Simulation summary

* gaseous Cr(CO)5(OH2), name: aquapentacarbonylchromium: ωB97M-V//ωB97X-D3(BJ) (remark: not checked against measurements) adiabatic electron affinity (anion is a weakly bound complex of fragments) 1.45 eV, vertical electron detachment energy of the weakly bound anionic fragment complex 2.57 eV
* 4H-SiC(000-1) slab whose top-layer C atoms are each capped with a single H, etch step H2O2(g) → H2O (near the surface, with no covalent bond to it) + O (on the site's neighbour Si and a further C), with the surface's Si-C parted (the first reaction of H2O2 near the C-Si back bond of (*Si)3CH), simulation cell of 0.98 nm²: r²SCAN+rVV10 (remark: a structure isn't fully relaxed; on the hexagonally stacked one of this polytype's two terraces; charges from the smooth valence density) QTAIM charge of the reacting Si atom in the transition state 2.78 e, QTAIM charge of the reacting C atom in the transition state -2.15 e
* the reaction AlH3(N(CH3)3)* → AlH2(N(CH3)3)* + H* on Ir(111) precovered with 1.9 hfac per nm², 1.61 nm² cell, hfac: hexafluoroacetylacetonate: RPBE//rev-vdW-DF2 apparent activation energy relative to the gas-phase reactant -2.93 eV
* diamond cubic Si (Fd-3m), Bi on Si's site next to a vacancy of Si, charge 0, spin 1/2, about Cs symmetry: HSE (remark: the ground state is unsure; may be spin-contaminated) total spin population on the Bi atoms 0.01 electrons, total spin population on the Si atoms 0.99 electrons
* P in place of Sc at the Al<sub>3</sub>Sc(111)/AlN(000-1) (wurtzite, N-terminated) coincidence interface, solute on the most open Sc site, one per 1.16 nm², 4:13 cell match, 13.9° rotation, AlN strain 3.2% and 3.2%: r²SCAN (remark: not checked against measurements; an idealized interface, with no sites tried inside the AlN) E<sub>seg</sub> vs. substitutional solute in bulk Al<sub>3</sub>Sc (E<sub>seg</sub> < 0: segregation favored) -0.95 eV
* α-quartz GeO2 (P3121), Hf on Ge's site, charge 0, atom: Ge with 4 O at 1.73 to 1.76 Å, 3.3 Å from the defect: r²SCAN ΔSCF (remark: such values missed their lab check) ΔBE(Ge 2p) vs. defect-free bulk -0.19 eV, initial-state Ge 2p binding-energy shift with respect to the pristine crystal -0.18 eV, final-state contribution to the Ge 2p core-level shift relative to the perfect crystal -0.01 eV
* GaAs, Be-on-Ga substitution adjacent to an As-site vacancy, lowest formation energy configuration for each q: HSE algebraically smallest eigenvalue of P<sub>ij</sub>, the elastic dipole tensor, in the +2 charge state with E<sub>F</sub> at the valence-band edge (positive if the crystal expands) 4.6 eV, P<sub>2</sub> (principal elastic dipole components ordered P<sub>1</sub> ≤ P<sub>2</sub> ≤ P<sub>3</sub>, positive = expansive), q = +2, E<sub>F</sub> = E<sub>VBM</sub> 4.6 eV, largest principal value of the elastic dipole tensor in charge state +2 with the Fermi level at the VBM (positive for lattice expansion) 5.8 eV
* IrH(PF<sub>3</sub>)<sub>4</sub>(a) → Ir(PF<sub>3</sub>)<sub>4</sub>(a) + H(a) on IrAl(110)-Al/Ir: r²SCAN+rVV10//rev-vdW-DF2 (remark: the same calculation in rev-vdW-DF2 missed its lab check; the barrier may be far too high, as the top wasn't joined to the reactant; no saddle, as the path falls straight to the products; further bonds break past the saddle) peak energy of the proposed reaction pathway with respect to the adsorbed reactant 0.58 eV, maximum energy along the proposed reaction path, relative to the gas-phase reactant -0.13 eV
* ZrHfO<sub>4</sub> (Pc), Sc-on-Hf substitution adjacent to an O-site vacancy, polar orthorhombic phase, Hf and Zr in alternate (001) planes, charge 0, spin 1/2, on the O site with 2 Hf and 1 Zr at a mean 2.11 Å, about C1 symmetry, nucleus: Zr with 6 O at 2.02 to 2.22 Å, with the most spin: r²SCAN on HSE06 geometries quadrupole interaction constant eQV_zz/h for zirconium-91 -60.2 MHz, Voronoi spin population of the atom 0.244 electrons
* gaseous SeMe(NiPr2), name: (diisopropylamido)(methyl)selenium: ωB97M-V//ωB97X-D3(BJ) (remark: not checked against measurements; the ion is at best metastable) adiabatic ionisation energy 7.02 eV
* near-interface C vacancy, SiO<sub>2</sub> on the polar faces of 4H SiC, model no. 3, 1.2 Å from the SiO<sub>2</sub>/4H-SiC(0001) interface (Si face, interface 1), on the SiC side, site bonded to 4 Si: HSE (remark: one site in one model; the defect moves or rebonds away from this site; this method missed its lab check) +2/0 trap level above the valence band edge of 4H-SiC 1.35 eV, depth of the +2/0 charge transition level below the conduction band edge of 4H-SiC 1.78 eV, ε(+2/0) − E<sub>VBM</sub>, a-SiO<sub>2</sub> 3.86 eV, thermodynamic transition level (+2/0), energy below the conduction band minimum of amorphous SiO<sub>2</sub> 3.61 eV
* uncovered (111) face of platinum, surface Pt atom (bonded to H and 9 Pt; 0.1 Å above the adsorbate-free surface's top heavy atom) beside reacted AsH3 (split into As (on Pt) and 3 × H (on Pt)), at a coverage of 0.94/nm²: PBEsol ΔSCF on r²SCAN+rVV10 geometries (remark: its lab check passed, but had no case like this; other products may be lower) Pt 4f7/2 binding energy (referenced to the Fermi level, calibrated to one measured line) 71.51 eV, platinum 4f7/2 core-electron binding energy shift (ΔCEBE) from the same level in the substrate 0.45 eV
* clean Rh(111) single-crystal surface, ordered monolayer of the carboxylic acid C12H24O3 (R-COOH → RCOO* + ½ H2, R = 11-hydroxyundecyl), coverage 5.36 molecules nm⁻², 1 per surface cell: rev-vdW-DF2 (remark: this kind of calculation missed its lab check; such changes were mostly too negative) work function shift ΔΦ on coating -2.11 eV
* trigonal Ta<sub>2</sub>C (P-3m1), Cl trapped at a vacancy of C, Cl neighboring 6 Ta, incl. C vacancy formation, μ_Cl from HCl with H<sub>2</sub> as product, μ_C from pure C: RPBE on rescaled r²SCAN geometries (remark: not checked against measurements) E<sub>sol</sub> (no ZPE) 5.71 eV, solution energy including r2SCAN zero-point energy 5.73 eV
* antipolar Pbca polymorph of Hf<sub>0.5</sub>Zr<sub>0.5</sub>O<sub>2</sub> containing 3.12% lanthanum in its cation sublattice and 1.56% fluorine in its anion sublattice, zero pressure, one Zr<sub>16</sub>Hf<sub>15</sub>LaO<sub>63</sub>F SQS: r²SCAN+rVV10 mean net Bader charge of La 2.16 e, mean net Bader charge of Hf 2.73 e, mean net Bader charge of Zr 2.69 e, mean net Bader charge of O -1.35 e, mean net Bader charge of F -0.81 e
* amorphous 1:3:6 indium-gallium-zinc oxide, O atom (bonded to 4 Zn at 1.96 to 1.99 Å), defect-free, melt-quenched sample 6: r²SCAN with semicore states (remark: such values missed their lab check; a learned potential made the glass; the sign means little, as η is near 1) C_Q (e²qQ/h) of ¹⁷O 1.70 MHz